Computed values

* niobium osmium boride Nb2OsB2 in P4/mnc, geometry optimized at the r²SCAN level: HSE06 average Fermi velocity 3.94 ×10⁵ m/s
* the reaction ScI2* + H* → ScI* + HI* on Al/Sc-terminated Al3Sc(111): r2SCAN+rVV10//rev-vdW-DF2 (remark: this method puts whole depositions too far uphill) reaction energy with each species adsorbed separately 2.82 eV
* gas-phase dissociation Me-amd → CH3NC(CH3)NCH2 + H, parent molecule: the neutral radical of the N,N'-dimethylacetamidinato ligand: ωB97M-V//ωB97X-D3(BJ) (remark: not checked against measurements) BDE at 0 K 1.73 eV
* iridium in Fm-3m, impurity-diffusion jump of one copper atom into a neighboring iridium vacancy, 2.72 Å hop along (0, 0.5, 0.5) in fractional coordinates: r2SCAN (remark: not checked against measurements) migration barrier 0.80 eV